an NbOI2-type monolayer of TaOBr2, in a form with no polar shift, on its own relaxed lattice; DFT (LDA) (remark: not checked against measurements; it has no polar well); energy referenced to the polar configuration 0.0 meV per 8-atom cell